Calculated properties

LAK on r²SCAN geometries run on a-InGaZnO₄ obtained at a quenching rate of 270 K ps⁻¹, Zn atom (bonded to 4 O; 2.49 Å from the defect) at interstitial H (charge +1; as a hydroxyl; nearest metals Ga at 2.5 Å, Zn at 2.5 Å, Ga at 2.7 Å, Ga at 3.4 Å and In at 3.4 Å) (remark: such values missed their lab check; a learned potential made the glass) finished: quadrupole coupling C_Q of ⁶⁷Zn = -21.5 MHz